Simulation summary

Crystal; Case; Theory; Remark; Result
amorphous Si₃N₄ substrate covered with NH₂ at 4.3 per nm² and NH at 4.3 per nm²; etch step (*N)3Si(NH2) + HF(g) + H2O(g) → (*N)2SiF(NH2) + *NH + H2O(g) (HF breaking the Si-N back bond, with H2O as the proton's relay), Si site with initial Si-N bond lengths of 1.72, 1.75, 1.77 and 1.77 Å, cleavage of the 1.77 Å bond, 1.16 nm² surface cell; transition-state theory on HSE06-D3(BJ)//r2SCAN+rVV10 with a ωB97M-V cluster correction; "r2SCAN+rVV10 missed its lab check on barriers; a lower path may exist; its edge-sharing tetrahedra may be unusually reactive; one patch of a glass that a learned potential made; one site of one small amorphous model; the surface is metastable, as it has a lower form"; "log10(k/s⁻¹) for barrier crossing from the adsorbed state at 25 °C -15.2; log10(k/s⁻¹) for barrier crossing from the adsorbed state at 250 °C -2.9; log10(k/s⁻¹) for barrier crossing from the adsorbed state at 600 °C 3.7"
clean strained-Si (001) surface (2×1, +1.5% in-plane strain); "reaction As (second layer) + Si (top layer) → As (top layer) + Si (second layer) (direct exchange between the top two layers; the two bonded atoms swap places directly, with no adatom or vacancy to help), cell cross-section 2.44 nm² parallel to the surface"; transition-state theory on rev-vdW-DF2//r2SCAN+rVV10; "not checked against measurements; a bare dimer is flat rather than buckled in some state; its electronic state is in doubt; on this stretched face a flat dimer may be lower"; "log10(k/s⁻¹) at 400 °C 4.2; log10(k/s⁻¹) at 600 °C 6.1; log10(k/s⁻¹) at 800 °C 7.3; log10(k/s⁻¹) at 1000 °C 8.2"
H-covered Si₀.₇₅Ge₀.₂₅(001)-(2×1) under −1.0% epitaxial strain, commensurate with Si; reaction SiCl2(g) + H* → SiHCl2* (insertion in a surface bond) at a surface Si atom, cell cross-section 2.36 nm² parallel to the surface; transition-state theory on r2SCAN+rVV10; "not checked against measurements; one random arrangement of the alloy"; "log10(k/s⁻¹) from the adsorbed state at 800 °C 9.6; log10(k/s⁻¹) from the adsorbed state at 1000 °C 10.0"
otherwise H-terminated Si(110); reaction SiH3CH3(g) → SiH2CH3* + H* (dissociative adsorption) at two bonded surface atoms (bare Si and bare Si), cell cross-section 1.25 nm² parallel to the surface; transition-state theory on HSE06-D3(BJ)//r2SCAN+rVV10; r2SCAN+rVV10 missed its lab check on barriers; "log10(k/s⁻¹) from the adsorbed state at 800 °C 10.5; log10(k/s⁻¹) from the adsorbed state at 1000 °C 10.8"
otherwise clean Si(001)-2×1, with its top layer of Ge; "reaction C2H5* → H* + C2H4(g) (β-hydride elimination; the group's β H atom goes to a surface Ge atom that is two bonds from its site) at the two atoms of one dimer (Ge-C2H5 and Ge-H), 2.36 nm² cell"; transition-state theory on rev-vdW-DF2//r2SCAN+rVV10; "not checked against measurements; a spin crossing wasn't calculated; a state with two lone dangling bonds may have a lower, spin-polarized form; the products lie above the transition state"; "log10(k/s⁻¹) at 400 °C 1.7; log10(k/s⁻¹) at 600 °C 4.4; log10(k/s⁻¹) at 800 °C 6.1; log10(k/s⁻¹) at 1000 °C 7.3"
otherwise adsorbate-free GaN(112̄0) surface; reaction CH3* + H* → CH4(g) (recombinative desorption) at two bonded surface atoms (Ga-CH3 and N-H), cell cross-section 1.14 nm² parallel to the surface; transition-state theory on HSE06-D3(BJ)//r2SCAN+rVV10; r2SCAN+rVV10 missed its lab check on barriers; "log10(k/s⁻¹) at 700 °C 2.5; log10(k/s⁻¹) at 900 °C 4.3; log10(k/s⁻¹) at 1100 °C 5.6"
bilayer-stepped 4H-SiC(0001̄), otherwise H-saturated; "reaction NH2* → NH* + H* (decomposition of an adsorbed fragment; the group's H moves to a surface Si atom that is two bonds from its site) at two neighbouring atoms of a step's edge (Si-NH2 and bare Si), cell cross-section 2.62 nm² parallel to the surface"; transition-state theory on HSE06-D3(BJ)//r2SCAN+rVV10; r2SCAN+rVV10 missed its lab check on barriers; "log10(k/s⁻¹) at 1100 °C 6.6; log10(k/s⁻¹) at 1350 °C 7.5; log10(k/s⁻¹) at 1600 °C 8.3"
α-cristobalite SiO2(101) with 4.9 single silanols per nm²; "etch step (*O)2Si(OH)2 + H2O(g) + H2O(g) → (*O)Si(OH)3 + *OH + H2O(g) (H2O breaking the Si-O back bond, with a second H2O as the proton's relay; once the site has reacted with 1 H2O), 1.63 nm² cell"; transition-state theory on HSE06-D3(BJ)//r2SCAN+rVV10; "r2SCAN+rVV10 missed its lab check on barriers; a higher saddle may lie on the way"; "log10(k/s⁻¹) from the adsorbed state at 25 °C -10.1; log10(k/s⁻¹) from the adsorbed state at 250 °C -0.7; log10(k/s⁻¹) from the adsorbed state at 600 °C 4.2"
bare Ta(110) surface; reaction RuCp2 → Ru(C5H5)* + C5H5* (dissociative adsorption), cell cross-section 1.23 nm² parallel to the surface; transition-state theory on r2SCAN+rVV10; "this method missed its lab check on barriers; a higher saddle may lie on the way; the saddle covers only a later part of the step"; "log10 k_int (k_int in s⁻¹, from an intermediate) at 100 °C 7.4; log10 k_int (k_int in s⁻¹, from an intermediate) at 200 °C 8.6; log10 k_int (k_int in s⁻¹, from an intermediate) at 300 °C 9.5; log10 k_int (k_int in s⁻¹, from an intermediate) at 400 °C 10.1"
hydroxylated monoclinic HfO2(-111), with 2.3 terminal OH and 2.3 bridging OH per nm²; reaction O-H* + TiCl4 → O-TiCl3* + HCl (first ligand exchange), 1.31 nm² cell; transition-state theory on RPBE//r2SCAN+rVV10; "r2SCAN+rVV10 missed its lab check on barriers; a lower path may exist"; log10(k/s⁻¹) from the adsorbed state at 100 °C 4.8
Ge(111):H (1 H per top Ge); etch step (*Ge)3GeH + HF(g) + NH3(g) → (*Ge)3GeF + H2(g) + NH3(g) (HF replacing H, with NH3 as the proton's relay), computational cell spanning 1.25 nm² in the surface plane; transition-state theory on HSE06-D3(BJ)//r2SCAN+rVV10 with a ωB97M-V cluster correction; r2SCAN+rVV10 missed its lab check on barriers; "log10(k/s⁻¹) for barrier crossing from the adsorbed state at 25 °C -12.6; log10(k/s⁻¹) for barrier crossing from the adsorbed state at 250 °C -2.2; log10(k/s⁻¹) for barrier crossing from the adsorbed state at 600 °C 3.3"
hydroxylated α-Al₂O₃(0001) with 15.3 bridging OH/nm²; reaction O-H* + Ti(OiPr)4 → O-Ti(OiPr)3* + iPrOH (first ligand exchange), cell cross-section 1.37 nm² parallel to the surface; transition-state theory on rev-vdW-DF2//r2SCAN+rVV10; r2SCAN+rVV10 missed its lab check on barriers; "log10(k/s⁻¹) from the adsorbed state at 100 °C 1.5; log10(k/s⁻¹) from the adsorbed state at 200 °C 3.9; log10(k/s⁻¹) from the adsorbed state at 300 °C 5.4; log10(k/s⁻¹) from the adsorbed state at 400 °C 6.5"